Computed values

a mean-field microkinetic model on rev-vdW-DF2 (worse than guessing on published processes) gives thermal ALD of Ni2Si on Ni-terminated δ-Ni2Si(100) (axes b < a < c) from NiCp2, then SiH4 (doses: 10 Pa for 2 s then 100 Pa for 10 s, with 5 s purges) (remark: this model missed its lab check; the model has no sink for the precursor's carbon, so any that stays limits growth; saturation is unsure, as dense layers rebuild the surface; no growth of Ni2Si, with solid SiC favoured; that may be false, as this functional puts deposition too far uphill; not yet steady) a net areal density of Ni atoms added per cycle at 200 °C of 0.0060 atoms/nm² and a net areal density of Si atoms added per cycle at 200 °C of 0.012 atoms/nm².

a mean-field microkinetic model on RPBE//rev-vdW-DF2 (worse than guessing on published processes) predicts that thermal ALD of NiSi on Ni/Si-terminated NiSi(111) using Ni(CH2CHCH2)2, SiH4 and H2 in sequence (doses: 10 Pa for 2 s then 100 Pa for 10 s then 100 Pa for 10 s, with 5 s purges) (remark: this model missed its lab check; growth from the precursor alone may be false; the model has no sink for the precursor's carbon, so any that stays limits growth; unlimited, CVD-like growth from an endless supply of gas, with solid C favoured; the precursor alone deposits more if its residues can form a compound) has a net areal density of Ni atoms added per cycle at 400 °C of 1.8 atoms/nm² and a net areal density of Si atoms added per cycle at 400 °C of 1.8 atoms/nm².

a mean-field microkinetic model on r²SCAN+rVV10//rev-vdW-DF2 (worse than guessing on published processes) gives Ni(tmeda)Cl2/SiH2Cl2 thermal ALD of NiSi2 on Si-terminated NiSi2(111) (doses: 10 Pa for 2 s then 100 Pa for 10 s, with 5 s purges, tmeda: tetramethylethylenediamine) (remark: this model missed its lab check; growth from the precursor alone may be false; the model has no sink for the precursor's carbon, so any that stays limits growth; some by-products' volatility is assumed; the precursor may be bound too weakly, as this method favours another spin; saturation is unsure, as dense layers rebuild the surface; self-limited growth; the amount may depend on the film's assumed reach) a net areal density of Ni atoms added per cycle at 400 °C of 6.7 atoms/nm² and a net areal density of Si atoms added per cycle at 400 °C of 10 atoms/nm².